Sc-Mg-Ru compound Sc3MgRu2 in No. 123; r2SCAN; mean on site force constant (Sc) 122 N/m; mean on site force constant (Mg) 54 N/m; mean on site force constant (Ru) 140 N/m
L10 FePd; r2SCAN; mean on site force constant (Fe) 108 N/m; mean on site force constant (Pd) 163 N/m
cobalt aluminum oxide CoAlO3 in No. 148; r2SCAN+U; mean on site force constant (Co) 520 N/m; mean on site force constant (Al) 318 N/m; mean on site force constant (O) 309 N/m
BaErAgS3 in C2/m; r2SCAN; mean on site force constant (Ag) 32 N/m; mean on site force constant (Ba) 81 N/m; mean on site force constant (Er) 119 N/m; mean on site force constant (S) 93 N/m
cubic Cs2NaFeCl6; r2SCAN+U+rVV10; mean on site force constant (Cs) 29 N/m; mean on site force constant (Na) 38 N/m; mean on site force constant (Fe) 139 N/m; mean on site force constant (Cl) 59 N/m
inverse perovskite Sr3SbN; r2SCAN+rVV10; mean on site force constant (Sr) 76 N/m; mean on site force constant (Sb) 55 N/m; mean on site force constant (N) 98 N/m
magnesium tin oxide MgSn2O3 in No. 62; r2SCAN; mean on site force constant (Mg) 171 N/m; mean on site force constant (Sn) 179 N/m; mean on site force constant (O) 161 N/m
La2CuS4 in P21/c; r2SCAN; mean on site force constant (La) 111 N/m; mean on site force constant (Cu) 90 N/m; mean on site force constant (S) 112 N/m